Within optPBE-vdW, a neutral tungsten vacancy defect (site 3 of 4) in ordered W0.875Mo0.125N (space group No. 3) (supercell of 32 atoms) is found to have a N(E) within ~0.4 eV of EF of 0.446 states/eV per atom.
Within AM05, CoFeGaNi (space group No. 119) is found to have a N(E) within ~0.4 eV of EF of 0.762 states/eV per atom, a spin polarization P close to the Fermi level of -46.04 % and a largest local magnetic moment (spin contribution) of 2.655 μ_B.
Cr2Ta (space group No. 227) was studied in LDA, where its N(E) within ~0.4 eV of EF equals 1.082 states/eV per atom.
Co2CuVZr2 (space group No. 12) was studied in r²SCAN, where its N(E) within ~0.4 eV of EF equals 1.005 states/eV per atom, its G_Hill equals 71.14 GPa, its Young's modulus (Voigt–Reuss–Hill average) equals 187.4 GPa, its mixing energy relative to Zr2VCo3 and Zr2VCu3 in the R-3m structure equals 38.11 meV per atom, its Poisson's ratio (Voigt–Reuss–Hill average) equals 0.317 and its polycrystalline longitudinal sound velocity equals 5.790 km/s.
Nb14MoRh (space group P4/mmm) was studied in PBEsol, where its N(E) within ~0.4 eV of EF equals 1.019 states/eV per atom.
Within PBEsol, Ta2Mo2Se5Te3 (space group P3m1) is found to have a N(E) within ~0.4 eV of EF of 0.429 states/eV per atom and a largest local magnetic moment (spin contribution) of 0.000 μ_B.
ordered Sn0.4Ge0.3Si0.3 (space group No. 8) was studied in HSE06 (remark: doubtful: the average over energy may be far from the value at the Fermi level itself, and can even change the other way), where its N(E) within ~0.4 eV of EF equals 0.094 states/eV per atom.
A neutral H interstitial in Zr6VSb2 (space group P31m) (27-atom cell) was studied in PBEsol, where its N(E) within ~0.4 eV of EF equals 0.839 states/eV per atom.
A neutral lanthanum antisite on the gallium site (site 3 of 3) in Au3Ga4La2Zn (space group No. 115) (supercell of 30 atoms) was studied in r²SCAN, where its N(E) within ~0.4 eV of EF equals 0.429 states/eV per atom.
Hf4Nb2C3N3 (space group P2/m) was studied in MS0, where its N(E) within ~0.4 eV of EF equals 0.267 states/eV per atom.
A neutral Hf vacancy in LaHf2Zn9 (space group R-3m) (36-atom cell) was studied in HSE06, where its N(E) within ~0.4 eV of EF equals 0.456 states/eV per atom.
A neutral Te-on-Pd antisite (site 3 of 5) in CrPd14Te (space group P4/mmm) (32-atom cell) was studied in r²SCAN+rVV10, where its N(E) within ~0.4 eV of EF equals 0.988 states/eV per atom, its spin polarization P close to the Fermi level equals 17.97 % and its largest local magnetic moment (spin contribution) equals 3.484 μ_B.